Simulation summary

Formula & Symmetry & System & Method & Remark & Result \\
\hline
TiCuAl3 & P3m1 & - & GGA-PBEsol & - & elastic constant C33 199.1 GPa; elastic constant C44 48.82 GPa; Drude plasma energy (mean over directions) 4.460 eV; Drude plasma energy (in the basal plane) 3.503 eV; Drude plasma energy (along c) 5.928 eV; resistivity times mean free path, ρλ (mean over directions) 11.52 10⁻¹⁶ Ω m² \\
Sr$_{2}$AlO$_{3}$H & I4mm, no. 107 & (110) biaxial strain, ε$_{∥}$ = +3%, ε$_{⊥}$ = 0 & r2SCAN+rVV10 & - & energy relative to the unstrained cell 17.50 meV/atom; mean in-plane stress, positive in tension 6.708 GPa \\
TiZrGeSe$_{6}$ & R3, no. 146 & - & r2SCAN+rVV10 & - & density of states within about 0.2 eV of the Fermi level 0.248 states/eV per atom \\
YRh$_{2}$Ga$_{3}$ & P6/mmm, no. 191 & - & GGA-PBEsol & doubtful & resistivity times mean free path, ρλ (along c) 8.554 10⁻¹⁶ Ω m² \\